First-principles data

Within r²SCAN+SOC, the Sc-Cu-Al-Ga compound ScCu₂AlGa₂ [Cccm, orthorhombic] is found to have a calculated energy gap of 0.0 eV.

strontium lutetium oxide (Sr₅LuO₁₂) [Pm, monoclinic] (far configuration) was studied in DFT (r2SCAN) (remark: doubtful: it includes the strain energy of another functional's geometry), where its pair interaction energy (negative = attractive) equals -0.776 eV.

Within DFT (PBEsol), HfTi2VSi8 [P1] is found to have an average DOS within approximately ±0.4 eV of the Fermi level of 0.410 states/eV per atom.

Within DFT-LDA, the (111) surface plane of Mg-Ga compound Mg₃Ga [Pm3̄m, cubic] (film 10.0 angstroms in thickness) is found to have a calculated energy gap of 0.0 eV.

Within r²SCAN+SOC, the (100) surface plane of Sr-Sc-In compound SrScIn [P4/nmm, tetragonal] (film 9.8 angstroms in thickness) is found to have an ionization potential (IP) of 3.2 eV.

The (101̄0) surface plane of Ca-Ag-Zn-Ga compound CaAg₄ZnGa₂ [R3̄m, rhombohedral] (film 3.9 angstroms in thickness) was studied in hybrid DFT (HSE06) (remark: doubtful), where its vacuum work function equals 3.3 eV.

Zn substituting for Al (site 3 of 4) in Ru5Rh2Al7 [P2/m] (1 in 14) was studied in r²SCAN+rVV10, where its ΔE_sub equals 1.7 eV.

Within hybrid DFT (HSE06), an Ag atom occupying a Zn lattice site in Pt-Zn-Ga compound Pt₂ZnGa₂ [P3̄m1, trigonal] (on 1 of 6 sublattice sites) is found to have an average DOS within approximately ±0.4 eV of the Fermi level of 0.273 states/eV per atom.